| crystal | system | method | remark | result |
|---|---|---|---|---|
| Si(111), with one H on each top Si atom | band of the symmetric C-H stretch of CH3 bonded to N (3 modes per cell) at the reacting site after the step Si-H* + Hf(NEtMe)4 → Si-Hf(NEtMe)3* + HNEtMe, 1.2 nm² cell | r2SCAN+rVV10 | the product may have lower forms | mean bond distance of the stretching bonds 1.101 Å; bond-parallel Cartesian force constant k_∥ between the two bonded atoms 27.6 eV/Å² |
| zincblende silicon carbide | point defect Sc_C, each chemical potential set to the energy per atom of the pure element | r2SCAN with HSE06 band edges | not converged with the cell's size; not checked against measurements | formation energy with the Fermi level at midgap 7.45 eV; stable charge state q at midgap E_F 2 e |
| gas-phase dissociative electron attachment e⁻ + Ru(chd)(CO)3 → Ru(CO)3⁻ + chd | chd: 1,3-cyclohexadiene | PBE0-D3(BJ)//ωB97X-D3(BJ) | not checked against measurements | thermochemical threshold at 0 K 0.96 eV |
| cyclo[CH2CH2CH2CH2CH2CH2]* + * → cyclo[CH2CH2CH2CH2CH2CH]* + H* over Rh(111) | - | rev-vdW-DF2 | - | C-H bond length in the transition state (breaking bond) 1.61 Å; transition-state imaginary-mode wavenumber with immobile slab atoms, sign dropped 868 cm-1; total net Bader charge of the adsorbed species in the TS geometry 0.03 e; zero-point energy contribution to the forward activation barrier -0.13 eV |